Computed values

MgZn₂S₂Se in P3m1, no. 156 ((0001)-plane biaxial strain: -1%) was studied in PET-OMat-S (machine-learned potential), where its elastic strain energy equals 1.677 meV/atom and its mean biaxial stress (tension positive) equals -1.224 GPa.
ordered Sc₀.₂₅Al₀.₇₅N in Amm2, no. 38 (-2.4% uniaxial deformation along [010]) was studied in DFT (r2SCAN), where its elastic strain energy equals 5.169 meV/atom and its uniaxial stress σ (positive in tension) equals -6.083 GPa.
CaPtAs₂O₈ in C2/m, no. 12 ((001)-plane biaxial strain: +2%) was studied in vdW-DF3-opt1, where its elastic strain energy equals 3.159 meV/atom and its mean biaxial stress (tension positive) equals 2.146 GPa.
H₂HgNCl in Pmma, no. 51 (+0.5% uniaxial deformation along [010]) was studied in MACE-MPA-0+D3(BJ) (machine-learned potential), where its elastic strain energy equals 0.031 meV/atom and its uniaxial stress σ (positive in tension) equals 0.123 GPa.
Mg2Hg2Se3Te in R3m (+2% biaxial strain in the (11-20) plane, other dimensions held) was studied in DFT-PBEsol, where its elastic strain energy equals 7.059 meV/atom and its mean biaxial stress (tension positive) equals 1.875 GPa.
CsY2TlSe4 in P-6m2 (+1% uniaxial strain along [0001]) was studied in MS-B86bl, where its elastic strain energy equals 0.517 meV/atom and its uniaxial stress σ (positive in tension) equals 0.535 GPa.
Within PET-OMat-S (machine-learned potential), Ti2ZrVGe2 in P-4m2 (-1% biaxial strain in the (001) plane) is found to have an elastic strain energy of 2.500 meV/atom and a mean biaxial stress (tension positive) of -2.389 GPa.
Within SCAN, alpha-NaFeO2-type SrHfN₂ in R-3m, no. 166 ((0001)-plane biaxial strain: +1%) is found to have an elastic strain energy of 3.221 meV/atom and a mean biaxial stress (tension positive) of 3.899 GPa.
CdZn₂HgSeTe₃ in Cm, no. 8 ((001)-plane biaxial strain: +2%) was studied in r2SCAN+D3(BJ), where its elastic strain energy equals 3.668 meV/atom and its mean biaxial stress (tension positive) equals 0.972 GPa.
SiO2 in Ibam (-2.4% uniaxial strain along [100]) was studied in Tersoff (force field), where its elastic strain energy equals 1.725 meV/atom and its uniaxial stress σ (positive in tension) equals -1.560 GPa.
Within MACE-MPA-0 (machine-learned potential), Sr₂Au₂ZnSi₅ in Amm2, no. 38 (-1% uniaxial deformation along [100]) is found to have an elastic strain energy of 0.348 meV/atom and a uniaxial stress σ (positive in tension) of -0.554 GPa.
Within DFT (r2SCAN), Li₃NbS₃Te in R3m, no. 160 ((0001)-plane biaxial strain: -2%) is found to have an elastic strain energy of 1.248 meV/atom and a mean biaxial stress (tension positive) of -0.341 GPa.